Q: What does LAK on r²SCAN geometries give for a Zn atom (bonded to 4 O; 3.42 Å from the defect) at an O vacancy holding two H (charge 0; as two H on metals; the missing O was bonded to 4 Zn; nearest metals Zn at 1.7 Å, Zn at 1.8 Å, Zn at 2.8 Å, Zn at 2.9 Å and Zn at 3.7 Å) in a-Ga-Zn-O (cation ratio Ga:Zn = 1:5) (remark: such values missed their lab check; a learned potential made the glass)?
A: The quadrupole coupling C_Q of ⁶⁷Zn is -15.3 MHz.

Q: What does HSE06 on r²SCAN geometries give for a Zn atom (bonded to 4 O; 3.75 Å from the defect) at interstitial H (charge -1; as H on metal; nearest metals Ga at 1.5 Å, Ga at 2.3 Å, Zn at 2.5 Å, Zn at 3.0 Å and Ga at 3.1 Å) in amorphous InGaZnO_x (In/Ga/Zn molar ratio 1/1/4) (remark: such values missed their lab check; a learned potential made the glass; usually not the lowest form at this charge)?
A: The quadrupole coupling C_Q of ⁶⁷Zn is 13.4 MHz.